DFT results

Crystal; Symmetry; Case; Theory; Remark; Result
TaMoN2; Pmm2; ordered Pmm2 structure with 17% unlike-atom pairs; PET-OMAD-S (machine-learned potential); -; E_f -0.9 eV per atom
C2H5N3O3; Cc; -; HSE06+D3(BJ); -; calculated minimum direct energy gap 4.825 eV
TaWIrPt5; Amm2; -; SG4; -; volume per atom 15 Å³ per atom
LiMgCu12Al2; Imm2; -1.6% equibiaxial strain in (010); GGA-PBEsol; -; calculated bandgap 0.0 eV
Ta6MoW4Ir; Imm2; -; r2SCAN+rVV10; -; electronic DOS in a window of about ±0.4 eV centered on the Fermi energy 0.486 states/eV per atom
MgGaAlS3Se; Cc; -; GGA-PBEsol; -; CBM effective mass 0.22 m₀
TaW3C2N2; Cm; under uniaxial strain of -0.8% in the [001] direction; r2SCAN meta-GGA; -; "electronic DOS in a window of about ±0.2 eV centered on the Fermi energy 0.205 states/eV per atom; strain energy 1.381 meV per atom; tension-positive uniaxial stress -5.289 GPa"
PbB2Te4; I422; -; r2SCAN meta-GGA; doubtful: it includes the strain energy of another functional's geometry; E_f 0.1 eV per atom
Pd4Cu3Sn2; C2/m; -; HISS; -; electronic DOS in a window of about ±0.2 eV centered on the Fermi energy 0.202 states/eV per atom
Na2FeBr4; Cmmm; FM configuration; GGA-PBEsol; doubtful; electronic DOS in a window of about ±0.4 eV centered on the Fermi energy 0.472 states/eV per atom
Rb2KNb3O9; P3m1; at a pressure of 6 GPa; revPBE0; -; "calculated minimum direct energy gap 4.717 eV; median optical excitation energy 9.622 eV"
AuPbBi; P3m1; -; MS0; -; "electronic DOS in a window of about ±0.2 eV centered on the Fermi energy 0.439 states/eV per atom; average v_F 9.745 10⁵ m/s"